DFT results

Calculations on DyHgSn [P63/mmc] with r2SCAN yield a theoretical density of 10.38 g/cc and an electronic density of states at the Fermi level N(E_F) of 0.119 per eV per atom.
Calculations on YBi3O2S4 [P4mm] with r2SCAN+rVV10 yield a theoretical density of 6.79 g/cc, a decomposition energy ΔE_d (compound minus competing phases) of 35 meV/atom and an atomisation energy per atom of 4.37 eV per atom.